Computed values

1. InGaAl2O6 (R3): DFT-LDA theoretical band gap 2.9 eV
2. LiInAsCl (R3m): DFT (PBEsol) theoretical E_g^dir 0.886 eV
3. NaAg2SbS4 (I-42m): WC ΔH_f -0.3 eV atom⁻¹
4. Hf2VSe6, free-standing 2D crystal: WC work function φ 5.4 eV
5. L12 Pd3Fe (Pm-3m), +2.4% biaxial strain in the (001) plane: LDA (VWN) N(E) within ~0.2 eV of E_F 0.967 states/eV per atom, average v_F 2.852 10⁵ m/s, spin polarization near E_F -46.52 %, maximum local spin moment 3.296 μ_B [measured: unstrained Pd3Fe (AuCu3 type, Pm-3m): ordered moment = 2.73 μB (for Fe, literature value, atomic order possibly incomplete)]
6. InGaS2 (R3m): PBE+D3(BJ) lowest optical phonon frequency at Γ (imaginary shown as negative) 56.87 cm-1
7. InBPAs (P-4m2): DFT (PBE) lowest optical phonon frequency at Γ (imaginary shown as negative) 29.01 cm-1
8. Hf3Ru2CoAs3 (Amm2), ε_biax = +1.5% in the (001) plane: DFT (PBEsol) N(E) within ~0.2 eV of E_F 0.465 states/eV per atom